First-principles data

Calculations on a neutral Pt vacancy (site 3 of 3) in VPt5Ni6 [Immm] (36-atom cell, from the pure elements) with HSE06 (remark: doubtful: it includes the strain energy of another functional's geometry) yield a ΔEf of 2.3 eV.

With mBEEF, we obtain for monoclinic Hg2Zn3Te5 [Cm] a calculated largest spacing between adjacent energy levels near the Fermi level of 0.545 eV and a calculated electronic gap between occupied and empty levels of 0.545 eV.

Calculations on hexagonal Y3PdIn2Al3 [P-62m] with HISS yield a calculated bandgap energy of 0.0 eV.

Calculations on orthorhombic BaSrTa2O7 [Immm] with HSE06 yield a calculated largest spacing between adjacent energy levels near the Fermi level of 3.745 eV and a calculated electronic gap between occupied and empty levels of 3.745 eV.

With PET-OMAD-S (machine-learned potential), we obtain for palladium-site platinum (Pt_{Pd}) (site 2 of 2) in orthorhombic Pd2Al [Pnma] (1 in 16) a ΔE_sub of -0.1 eV.

Calculations on monoclinic CdZn4SeS3Te [C2] with r²SCAN yield a volumetric mass density of 4.902 g/cm3, an avg. NN distance rNN of 2.413 Å, a lattice parameter along the a axis of 5.675 Å, a cell length b of 28.48 Å, a unit-cell edge length c of 5.673 Å and a ∠(a, c) of the conventional cell of 90.52 °.

Calculations on a neutral barium interstitial (Ba_{i}) in monoclinic Ba2SrCaSe4 [P2/m] (32-atom cell) with PBEsol (remark: doubtful) yield a total spin magnetic moment of the cell of 0.500 μB and a largest local spin magnetic moment μ_spin of 0.052 μB.

With PBEsol, we obtain for a film with its surfaces parallel to the (110) planes of Sr2Ni3 (about 9 Å thick) a work function φ of 2.9 eV.

With PBEsol, we obtain for carbon-site oxygen (O_{C}) (next to 6 Hf) in tetragonal Hf4Zr3C2N5 [I4mm] (25% O) a near-Fermi-level density of states (DOS, window half-width ≈ 0.4 eV) of 0.293 states/eV per atom.

With r²SCAN, we obtain for tetragonal BaCa3Mg4Bi8 [I4mm] a mean atomic volume of 31 Å3/atom.

With HSE06, we obtain for a neutral Ca-on-Zn antisite in SrCaNiZn [R3m] (28-atom cell, from the pure elements) (remark: doubtful: it includes the strain energy of another functional's geometry) a ΔEf of 1.7 eV.

Calculations on tantalum-site lead (Pb_{Ta}) in tetragonal Ta4N5 [I4/m] (1 in 16) with r²SCAN+SOC (remark: doubtful: it includes the strain energy of another functional's geometry) yield a ΔE_sub of 7.6 eV.